DFT results

| Crystal | Space group | Theory | D$_{calc}$ [g/cc] | Energy above the lowest-energy combination of other phases [meV/atom] | Cohesive energy per atom [eV atom⁻¹] | N(E$_{F}$) [per eV per atom] |
|---|---|---|---|---|---|---|
| W2RuSi3 | R-3m | r²SCAN | 11.61 | 240 | 6.18 | 0.38 |
| BiCa$_{2}$SrN$_{3}$ | C2/m | r²SCAN | 4.60 | 34 | 4.06 | 0.24 |